Calculated properties

[DFT (r2SCAN)] InGaZnO₄ (amorphous, low density, 5.24 g/cm³), 10 non-hydroxyl O atoms (those within 4 Å of the defect) at interstitial H (charge +1; as a hydroxyl; nearest metals In at 2.6 Å, Zn at 2.7 Å, Zn at 2.7 Å, Zn at 2.7 Å and Ga at 3.3 Å) (remark: not checked against measurements; a learned potential made the glass; without the cell's charged background, about 0.2 eV higher per unit of positive charge): average O 1s XPS binding-energy shift (initial-state approximation, referenced to the same atoms without the defect) = 0.14 eV